{"formula": "Os₄Pt₅", "sg": "I4/mmm, no. 139", "xc": "GGA-PBEsol", "formation energy per atom [eV atom⁻¹]": 0.07}
{"formula": "MoSn₂S₄Se₂", "sg": "P3̄m1, no. 164", "xc": "rev-vdW-DF2", "formation energy per atom [eV atom⁻¹]": -0.42}